| crystal | theory | VBO (TaVO5 − Sr3P2O8) [eV] | CBO (TaVO5 − Sr3P2O8) [eV] |
|---|---|---|---|
| TaVO5(100) (Pnma)/Sr3P2O8(01-12) (R-3m) heterostructure | r²SCAN+rVV10 with HSE06 band edges | -0.26 | -4.30 |